pyrochlore Y2Pt2O7, temperature: 300 | r2SCAN | κph ∥ c (300 K, BTE, r2SCAN): 20.99 W m⁻¹ K⁻¹
Ba4SnP4 in P-43n | r2SCAN+rVV10 | magnetic moment: 0.00 μ_B/atom
bromargyrite (silver bromide) | HSE06 | magnetic moment: 0.00 μ_B/atom
NaAuSn2Cl6 in No. 205, (111) face | r2SCAN (remark: perhaps lowered by a distortion) | surface energy σ: 0.18 J/m2
RbTlVO3 in No. 11 | r2SCAN+U | bulk modulus B: 31 GPa
Mo3Sb5Te2 in No. 139, temperature: 600, bands: hse06, carriers: holes, doping: 19 | perturbation theory (r2SCAN) | optical dielectric constant (AMSET input): 23.7
AgZnSiTe3 in No. 14 | TASK | TASK-calculated energy separation between the lowest direct gap and the fundamental gap: 0.02 eV
realgar (tetraarsenic tetrasulfide) | Boltzmann transport with scattering in proportion to the density of states (r2SCAN's bands fitted to HSE06's, with spin-orbit coupling) | n-type Seebeck coefficient S (n = 10²¹ cm⁻³, T = 600 K, τ⁻¹ ∝ DOS): -39 uV/K | Seebeck coefficient at 600 K and a hole concentration of 10²¹ cm⁻³ with a scattering rate proportional to the density of states: 81 uV/K